DFT results

ZnF2(110) slab, reaction Zn* + 2 F* + PMe3(g) → Zn vacancy + ZnF2(PMe3)(g) at a top Zn atom (originally bonded to 5 F), 1.65 nm² cell
functional: rev-vdW-DF2//r²SCAN+rVV10
remark: not checked against measurements
overall reaction energy per removed atom: 2.16 eV

anatase O2Ti (space group I41/amd, no. 141), substitutional Ge on the Ti site, charge +1, spin 1/2, about Cs symmetry, nucleus: O with 1 Ge at 1.97 Å and 2 Ti at 2.09 to 2.30 Å, with the most spin
functional: r²SCAN on HSE06 geometries
electric quadrupole interaction constant eQV_zz/h of O-17: -11.9 MHz
spin density integrated over the atom's Voronoi cell: 0.793 electrons

4H-CSi, substitutional Fe on the Si site, 4H polytype, charge -2, spin 2, on the hexagonal site of Si, about Cs symmetry, nucleus: C with 3 Si at 1.82 Å and 1 Fe at 2.04 Å, 2.04 Å from the atom with the most spin, mean of 2 alike
functional: DD-PBE0 on HSE06 geometries
remark: sensitive to the k-mesh
A_iso(¹³C): -2.99 MHz
anisotropic ¹³C HFC A_aniso (A∥ = A_iso + 2A_aniso): 1.65 MHz
spin density integrated over the atom's Voronoi cell: 0.057 electrons

CH3I/hydroxylated α-Al2O3(0001), bridging OH density 15.3 nm⁻², coverage 0.73 per nm², intact
functional: r²SCAN+rVV10
E_def(surface): 0.02 eV
E(adsorbate in adsorbed geometry) − E(relaxed free adsorbate): 0.01 eV
interaction energy between the distorted adsorbate and distorted surface: -0.48 eV
nonlocal dispersion contribution to the adsorption energy: -0.19 eV
zero-point energy change upon adsorption (ΔZPE): 0.01 eV
highest adsorbate harmonic frequency: 3187 cm^-1